formula	symmetry	case	theory	remark	result
theta-Al2O3	C2/m	Ga on Al's site next to Mg on Al's site, charge +1, spin 1, on the Al site with 4 O at a mean 1.77 Å and the Al site with 6 O at a mean 1.93 Å, about C1 symmetry, nucleus: Ga with 4 O at 1.81 to 1.85 Å, part of the defect, 4.24 Å from the atom with the most spin	r2SCAN on HSE06 geometries	-	e²qQ/h for ⁶⁹Ga 17.0 MHz; atomic spin population (Voronoi partitioning) -0.001 electrons
alpha-gallium mononitride	-	fluorine-for-nitrogen substitution paired with an aluminum-for-gallium substitution (F<sub>N</sub>–Al<sub>Ga</sub>), charge +1, spin 1/2, about Cs symmetry, nucleus: Ga with 3 N at 1.94 Å, with the most spin	PBEsol on HSE06 geometries	this charge is never the stable one	e²qQ/h for ⁶⁹Ga 41.9 MHz; atomic spin population (Voronoi partitioning) 0.282 electrons
beta-gallium sesquioxide	C2/m	lithium interstitial defect paired with a carbon-for-oxygen substitution (Li<sub>i</sub>–C<sub>O</sub>), charge 0, spin 1/2, on the O site with 4 Ga at a mean 2.01 Å, about C1 symmetry, nucleus: Ga with 5 O at 1.89 to 2.14 Å, 1 C at 2.00 Å and 1 Li at 2.27 Å, 2.0 Å from the atom with the most spin	hybrid DFT (HSE06)	this charge is never the stable one	e²qQ/h for ⁶⁹Ga -52.2 MHz; nuclear quadrupole coupling asymmetry η 0.21; atomic spin population (Voronoi partitioning) -0.002 electrons; spin-up minus spin-down s occupation in the atom's PAW sphere -0.006 electrons; integrated p spin density inside the atomic PAW sphere -0.004 electrons; d-projected spin magnetization within the atom's PAW sphere 0.003 electrons
monoclinic indium gallium zinc oxide	P2/m	rhenium-for-gallium substitution (Re<sub>Ga</sub>), Ga and Zn ordered in rows, charge +1, spin 3/2, about C1 symmetry, nucleus: Ga with 5 O at 1.85 to 2.21 Å, 3.5 Å from the atom with the most spin	DD-PBE0 on HSE06 geometries	-	e²qQ/h for ⁶⁹Ga 13.6 MHz; atomic spin population (Voronoi partitioning) 0.018 electrons
cassiterite (tin(IV) oxide)	-	oxygen vacancy paired with a gallium-for-tin substitution (V<sub>O</sub>–Ga<sub>Sn</sub>), charge +2, spin 1/2, about Cs symmetry, nucleus: Ga with 5 O at 1.84 to 2.19 Å, part of the defect, 2.19 Å from the atom with the most spin	r2SCAN on HSE06 geometries	-	e²qQ/h for ⁶⁹Ga 36.0 MHz; atomic spin population (Voronoi partitioning) -0.009 electrons
low quartz (silicon(IV) oxide)	-	sulfur-for-oxygen substitution paired with a gallium-for-silicon substitution (S<sub>O</sub>–Ga<sub>Si</sub>), charge +2, spin 1/2, about C1 symmetry, nucleus: Ga with 4 O at 1.74 to 2.01 Å, part of the defect, 3.6 Å from the atom with the most spin	r2SCAN on HSE06 geometries	-	e²qQ/h for ⁶⁹Ga 62.4 MHz; atomic spin population (Voronoi partitioning) 0.000 electrons